Simulation summary

When Ta5Fe [P4/mmm] is calculated with BEEF-vdW, the N(E) within ~0.2 eV of EF is 0.831 states/eV per atom, the spin polarization near the Fermi level is 6.23 % and the max. atomic spin moment ms is 0.955 μ_B.
We ran r2SCAN+SOC on a neutral tellurium monovacancy (next to 1 Hf and 2 Ti) in a sheet of Hf2TiSe2Te4 (27-atom cell) and found that its vacuum work function is 4.75 eV.
We ran r2SCAN on Mn3Si [Pmmn, no. 59] (remark: doubtful: the cell may not be fully relaxed) and found that its unit-cell parameter a is 4.222 Å, its unit cell dimension b is 5.118 Å and its lattice parameter c is 4.394 Å.
We ran OFR2 on Mg2Au3Bi [P4/mmm] (remark: doubtful: it includes the strain energy of another functional's geometry) and found that its enthalpy of formation is -0.35 eV atom⁻¹.
When Al4NP3 [R3m, no. 160] is calculated with HSE06, the calculated min. direct gap is 1.193 eV.
We ran MACE-MPA-0+D3(BJ) (machine-learned potential) on a SmSeO3Cl(010) slab [Pnma, no. 62] (7.1 Å film) and found that its surface energy σ is 0.52 J/m^2.
When a Ti2Mo2Ru(110) slab [I4/mmm, no. 139] (8.7 Å film) is calculated with PBEsol, the surface energy σ is 2.78 J/m^2.
When Zr3N [P-31c, no. 163] is calculated with PBEsol, the enthalpy of formation is -1.02 eV atom⁻¹.
When phosphorus-site arsenic (next to 2 Sc and 4 Zr) in ScZrP2 [P4/mmm, no. 123] (1 in 16) is calculated with PET-OMAD-S (machine-learned potential), the energy of substitution is 0.48 eV.
We ran r2SCAN+D3(BJ) on BaIn2Ir4Sn4 [I-42m, no. 121] and found that its volume per atom is 21.9 Å3/atom.
When Heusler HfCo2Ga is calculated with r2SCAN, the N(E) within ~0.4 eV of EF is 0.434 states/eV per atom, the spin polarization near the Fermi level is 49.10 % and the max. atomic spin moment ms is 0.752 μ_B.
We ran N12-SX on a TiRhAs(110) slab [F-43m, no. 216] (4.1 Å film) and found that its calculated min. direct gap is 1.095 eV.
We ran PBEsol on Fe2PtNi4 [Cm, no. 8] (remark: without LO-TO splitting) and found that its highest optical phonon frequency at Γ is 277 1/cm.
We ran PET-MAD-S 1.6 (machine-learned potential) on a ZrPd2Sb(10-10) slab [P6_3/mmc, no. 194] (11.5 Å film) and found that its surface energy σ is 1.52 J/m^2.
When potassium-site strontium in K2Ag2TiSe4 [C222, no. 21] (1 in 8) is calculated with r2SCAN, the total spin magnetic moment of the cell is 1 μ_B and the max. atomic spin moment ms is 0.368 μ_B.
We ran AM05 on MoRu4Ni3 [Pmm2] and found that its calculated E_gap is 0.00 eV.
When a CaY2Zn2(101) slab [P4/mbm, no. 127] (11.8 Å film) is calculated with PBEsol, the calculated E_gap is 0.00 eV.
We ran optPBE-vdW on a neutral Pd vacancy in Y2Pd2Ga [P4/mbm] (30-atom cell, from the pure elements) (remark: doubtful: it includes the strain energy of another functional's geometry) and found that its formation energy is 1.44 eV.
When Mg8S3O2SeTe2 [Pmm2, no. 25] is calculated with r2SCAN, the enthalpy of formation is -1.59 eV atom⁻¹.
When the (10-11) surface of SrOs2O6 [P-31m] (3.4 Å film) is calculated with vdW-DF3-opt2, the IP is 4.57 eV.
When NaSrVF6 [P312, no. 149] is calculated with SOGGA, the max. atomic spin moment ms is 1.839 μ_B.
When NaMgCuF6 [P312, no. 149] is calculated with mBEEF (remark: doubtful: it includes the strain energy of another functional's geometry), the enthalpy of formation is -2.71 eV atom⁻¹.
We ran r2SCAN on Bi3InTe6 [Cmc2_1, no. 36] and found that its calculated E_gap is 0.54 eV.
We ran HSE06 on ordered In0.2Ga0.4Al0.4P [Cm, no. 8] and found that its volume per atom is 21.4 Å3/atom.
When zinc-site indium in BaLaAu2Zn2 [P-3m1, no. 164] (1 in 8) is calculated with r2SCAN, the N(E) within ~0.4 eV of EF is 0.710 states/eV per atom.
We ran GAM on Zn substituting for Ga (3-fold site) in BaMg2Ga6 [Immm] (1 in 24) and found that its N(E) within ~0.4 eV of EF is 0.370 states/eV per atom.
When CoPdNi4 [P4mm] is calculated with PBEsol, the bulk modulus K is 224 GPa.
When zinc-site indium (site 2 of 4) in Mg2Zn4S5Se [Cm, no. 8] (1 in 12) is calculated with PBEsol (remark: doubtful), the max. atomic spin moment ms is 0.052 μ_B.
We ran HISS on a neutral Mo vacancy (next to 2 Mo and 6 Nb) in Nb5W2Mo5 [C2/m] (36-atom cell) and found that its N(E) within ~0.4 eV of EF is 0.528 states/eV per atom.
We ran HSE06 on LaMoO4 [C2/c, no. 15] (remark: doubtful) and found that its calculated E_gap is 1.03 eV.
When the (100) surface of Co2Ge3O8 [C2/m] (4.8 Å film) is calculated with HSE06, the calculated E_gap is 3.62 eV.
When a neutral palladium monovacancy in Pd3Bi2S2 [I2_13, no. 199] (28-atom cell) is calculated with r2SCAN, the average outward displacement of the defect's nearest neighbors is -0.214 Å and the largest host-atom relaxation distance is 0.386 Å.